{"compound": "monoclinic HfO2", "space_group": "P2_1/c, monoclinic", "system": "lanthanum dopant on a hafnium site adjacent to a tungsten dopant on a hafnium site, charge +2, spin 1/2, about C1 symmetry, nucleus: W with 7 O at 1.83 to 2.23 Å, part of the defect, 4.6 Å from the atom with the most spin", "method": "DD-PBE0 on HSE06 geometries", "remark": "transition-metal guests' couplings missed their lab check; the PAW potential made test molecules' isotropic parts too large; the isotropic part lacks core polarization", "isotropic ¹⁸³W hyperfine coupling a [MHz]": -0.13}
{"compound": "ZrHfO4", "space_group": "Pc, monoclinic", "system": "aluminum dopant on a hafnium site adjacent to a tungsten dopant on a hafnium site, polar orthorhombic phase, Hf and Zr in alternate (001) planes, charge -2, spin 3/2, about C1 symmetry, nucleus: W with 6 O at 2.07 to 2.17 Å, part of the defect and with the most spin", "method": "DD-PBE0 on HSE06 geometries", "remark": "transition-metal guests' couplings missed their lab check; much of the isotropic part may be the PAW potential's error; the PAW potential made test molecules' isotropic parts too large; the orbital term is left out, and may be large; the isotropic part lacks core polarization", "isotropic ¹⁸³W hyperfine coupling a [MHz]": -153}